Computed values

| formula | symmetry | system | method | density of states within about 0.4 eV of the Fermi level [states/eV per atom] |
|---|---|---|---|---|
| Cd6SSe5 | Cmmm, No. 65 | neutral hydrogen interstitial (H_i), supercell size: 24 atoms | r²SCAN | 0.066 |